Task: estimate the HSE06 hybrid DFT result for a complex of F incorporated on the O sublattice and Ga incorporated on the Zr sublattice (FO–GaZr) in monoclinic zirconium oxide (P21/c) (remark: the host may rearrange around F_O–Ga_Zr(+2); the host may rearrange around Ga_Zr(+2)).
Answer: binding energy of the complex for Fermi level at the host's own trapped hole's level (positive means attraction) -0.03 eV

Task: estimate the HSE06 hybrid DFT result for a complex of La incorporated on the Hf sublattice and a Cu interstitial defect (La_Hf–Cu_i) in monoclinic hafnium dioxide (P21/c).
Answer: binding energy of the complex for La_Hf (q = 0) + Cu_i (q = +2) → (La_Hf–Cu_i) (q = +2) (positive means attraction) 0.81 eV, binding energy of the complex for La_Hf (q = -1) + Cu_i (q = +2) → (La_Hf–Cu_i) (q = +1) (positive means attraction) 0.62 eV, binding energy of the complex for La_Hf (q = -1) + Cu_i (q = +1) → (La_Hf–Cu_i) (q = 0) (positive means attraction) 0.42 eV and binding energy of the complex for La_Hf (q = -1) + Cu_i (q = -1) → (La_Hf–Cu_i) (q = -2) (positive means attraction) 0.12 eV

Q: What does HSE06 hybrid DFT give for a complex of Al incorporated on the Ga sublattice and C incorporated on the O sublattice (AlGa–CO) in beta-gallia?
A: The binding energy of the complex for Al_Ga (q = 0) + C_O (q = 0) → (Al_Ga–C_O) (q = 0) (positive means attraction) is -0.51 eV, the binding energy of the complex for Al_Ga (q = 0) + C_O (q = -1) → (Al_Ga–C_O) (q = -1) (positive means attraction) is -0.58 eV and the binding energy of the complex for Al_Ga (q = 0) + C_O (q = -2) → (Al_Ga–C_O) (q = -2) (positive means attraction) is -0.54 eV.

Task: estimate the HSE06 hybrid DFT result for a complex of Al incorporated on the Zr sublattice and Y incorporated on the Hf sublattice (AlZr–YHf) in HZO (Pc) (atomically ordered alloy) (remark: the host may rearrange around Al_Zr–Y_Hf(+1); the host may rearrange around Al_Zr(+1); the host may rearrange around Y_Hf(+1)).
Answer: binding energy of the complex for Fermi level at the host's own trapped hole's level (positive means attraction) 1.23 eV